Calculated properties

According to scalar-relativistic r2SCAN, an isolated pair of neutral P and Os atoms (lowest electronic state found, classical scattering by the repulsive part of the potential, Os striking P at rest, by laboratory energy) (remark: not checked against measurements) has a nuclear stopping cross section per target atom at a projectile energy of 714 eV of 673 eV Å², a nuclear stopping cross section per target atom at a projectile energy of 2142 eV of 1280 eV Å², a nuclear stopping cross section per target atom at a projectile energy of 7142 eV of 2270 eV Å² and a nuclear stopping cross section per target atom at a projectile energy of 21425 eV of 3480 eV Å². According to scalar-relativistic r2SCAN, an isolated pair of neutral Mg and Br atoms (lowest electronic state found, classical scattering by the repulsive part of the potential, Mg striking Br at rest, by laboratory energy) (remark: not checked against measurements; the basis may hold a barely bound electron too tightly) has a nuclear stopping cross section per target atom at a projectile energy of 391 eV of 262 eV Å², a nuclear stopping cross section per target atom at a projectile energy of 1304 eV of 435 eV Å² and a nuclear stopping cross section per target atom at a projectile energy of 3913 eV of 592 eV Å². According to scalar-relativistic r2SCAN, an isolated pair of neutral F and Tl atoms (lowest electronic state found, classical scattering by the repulsive part of the potential, F striking Tl at rest, by laboratory energy) (remark: not checked against measurements) has a nuclear stopping cross section per target atom at a projectile energy of 109 eV of 58.9 eV Å², a nuclear stopping cross section per target atom at a projectile energy of 328 eV of 107 eV Å², a nuclear stopping cross section per target atom at a projectile energy of 1093 eV of 184 eV Å² and a nuclear stopping cross section per target atom at a projectile energy of 3279 eV of 269 eV Å². According to scalar-relativistic r2SCAN, the scandium–cesium neutral-atom pair in isolation (scandium projectile, cesium target at rest, energies in the laboratory system, classical scattering by the repulsive branch of the lowest state identified) (remark: not checked against measurements) has a nuclear stopping cross section per target atom at a projectile energy of 134 eV of 256 eV Å², a nuclear stopping cross section per target atom at a projectile energy of 401 eV of 454 eV Å², a nuclear stopping cross section per target atom at a projectile energy of 1338 eV of 754 eV Å² and a nuclear stopping cross section per target atom at a projectile energy of 4015 eV of 1140 eV Å². At the scalar-relativistic r2SCAN level, the strontium–hafnium neutral-atom pair in isolation (strontium projectile, hafnium target at rest, energies in the laboratory system, classical scattering by the repulsive branch of the lowest state identified) (remark: not checked against measurements) shows a nuclear stopping cross section per target atom at a projectile energy of 149 eV of 335 eV Å², a nuclear stopping cross section per target atom at a projectile energy of 447 eV of 638 eV Å², a nuclear stopping cross section per target atom at a projectile energy of 1491 eV of 1190 eV Å² and a nuclear stopping cross section per target atom at a projectile energy of 4473 eV of 1990 eV Å². According to scalar-relativistic r2SCAN, an isolated pair of neutral La and Tl atoms (lowest electronic state found, classical scattering by the repulsive part of the potential, Tl striking La at rest, by laboratory energy) (remark: not checked against measurements) has a nuclear stopping cross section per target atom at a projectile energy of 247 eV of 741 eV Å², a nuclear stopping cross section per target atom at a projectile energy of 741 eV of 1430 eV Å², a nuclear stopping cross section per target atom at a projectile energy of 2471 eV of 2790 eV Å² and a nuclear stopping cross section per target atom at a projectile energy of 7414 eV of 4690 eV Å². At the scalar-relativistic r2SCAN level, an isolated pair of neutral C and Se atoms (lowest electronic state found, classical scattering by the repulsive part of the potential, Se striking C at rest, by laboratory energy) (remark: not checked against measurements) shows a nuclear stopping cross section per target atom at a projectile energy of 757 eV of 410 eV Å², a nuclear stopping cross section per target atom at a projectile energy of 2272 eV of 681 eV Å², a nuclear stopping cross section per target atom at a projectile energy of 7575 eV of 1030 eV Å² and a nuclear stopping cross section per target atom at a projectile energy of 22725 eV of 1300 eV Å². At the scalar-relativistic r2SCAN level, the chromium–cobalt neutral-atom pair in isolation (cobalt projectile, chromium target at rest, energies in the laboratory system, classical scattering by the repulsive branch of the lowest state identified) (remark: not checked against measurements) shows a nuclear stopping cross section per target atom at a projectile energy of 213 eV of 308 eV Å², a nuclear stopping cross section per target atom at a projectile energy of 640 eV of 584 eV Å², a nuclear stopping cross section per target atom at a projectile energy of 2133 eV of 1070 eV Å² and a nuclear stopping cross section per target atom at a projectile energy of 6400 eV of 1690 eV Å². According to scalar-relativistic r2SCAN, an isolated pair of neutral B and Se atoms (lowest electronic state found, classical scattering by the repulsive part of the potential, Se striking B at rest, by laboratory energy) (remark: not checked against measurements) has a nuclear stopping cross section per target atom at a projectile energy of 831 eV of 393 eV Å², a nuclear stopping cross section per target atom at a projectile energy of 2492 eV of 626 eV Å², a nuclear stopping cross section per target atom at a projectile energy of 8305 eV of 938 eV Å² and a nuclear stopping cross section per target atom at a projectile energy of 24916 eV of 1130 eV Å². At the scalar-relativistic r2SCAN level, the helium–cesium neutral-atom pair in isolation (cesium projectile, helium target at rest, energies in the laboratory system, classical scattering by the repulsive branch of the lowest state identified) (remark: not checked against measurements) shows a nuclear stopping cross section per target atom at a projectile energy of 3420 eV of 401 eV Å², a nuclear stopping cross section per target atom at a projectile energy of 10261 eV of 588 eV Å², a nuclear stopping cross section per target atom at a projectile energy of 34205 eV of 761 eV Å² and a nuclear stopping cross section per target atom at a projectile energy of 102614 eV of 849 eV Å². According to scalar-relativistic r2SCAN, the vanadium–gallium neutral-atom pair in isolation (gallium projectile, vanadium target at rest, energies in the laboratory system, classical scattering by the repulsive branch of the lowest state identified) (remark: not checked against measurements) has a nuclear stopping cross section per target atom at a projectile energy of 237 eV of 414 eV Å², a nuclear stopping cross section per target atom at a projectile energy of 711 eV of 744 eV Å², a nuclear stopping cross section per target atom at a projectile energy of 2369 eV of 1260 eV Å² and a nuclear stopping cross section per target atom at a projectile energy of 7106 eV of 1960 eV Å². At the scalar-relativistic r2SCAN level, an isolated pair of neutral Al and Se atoms (lowest electronic state found, classical scattering by the repulsive part of the potential, Se striking Al at rest, by laboratory energy) (remark: not checked against measurements) shows a nuclear stopping cross section per target atom at a projectile energy of 393 eV of 493 eV Å² and a nuclear stopping cross section per target atom at a projectile energy of 1178 eV of 844 eV Å².